Simulation summary

NbHfC2 (R-3m) by DFT (PBE) → near-Fermi-level density of states (DOS, window half-width ≈ 0.2 eV) 0.321 states/eV per atom, mean Fermi velocity ⟨vF⟩ 6.315 10⁵ m/s
AlBNP (Cm, No. 8) by TPSS → near-Fermi-level density of states (DOS, window half-width ≈ 0.2 eV) 0.128 states/eV per atom